DFT results

When Co4 Ni1 Pd2 in R3m, No. 160 is calculated with MACE-MPA-0 (machine-learned potential), the ΔH_f is 0.09 eV/atom.
When Hf1 Ni1 Si2 Ti1 in Pmc21, No. 26 is calculated with DFT-HSE06, the ΔH_f is -0.79 eV/atom.
We ran DFT-PBEsol on Bi1 K1 Te2 in R-3m, No. 166 and found that its ΔH_f is -0.60 eV/atom.
We ran DFT-PBEsol on Tl2CO3 in C2/m and found that its ΔH_f is -1.16 eV/atom. In the lab, it shows a formation enthalpy of -700 kJ/mol (298 K).
When HgGaSbTe in R3m is calculated with DFT-PBEsol, the ΔH_f is -0.13 eV/atom.
When S2 Se4 Sn2 Zr1 in Cm, No. 8 is calculated with DFT-PBEsol (remark: doubtful: it includes the strain energy of another functional's geometry), the ΔH_f is -0.74 eV/atom.
When Au4 Mg3 Pd2 Zn3 in Imm2, No. 44 is calculated with DFT-HSE06, the ΔH_f is -0.56 eV/atom.
We ran r2SCAN+SOC on Ba5 Mg1 Sr4 in P4/mmm, No. 123 (remark: doubtful: it includes the strain energy of another functional's geometry) and found that its ΔH_f is 0.00 eV/atom.